Fe(BF<sub>4</sub>)F [C2/c, no. 15] by derived from the RPA on the spins' coupling (on r2SCAN+U's orbitals) => unsigned energy separation between parallel spin alignment and the most energetically favourable other spin arrangement (RPA) 13 meV per magnetic atom
CuFeO<sub>3</sub> [R-3, no. 148] by derived from the RPA on the spins' coupling (on r2SCAN+U's orbitals) => unsigned energy separation between parallel spin alignment and the most energetically favourable other spin arrangement (RPA) 263 meV per magnetic atom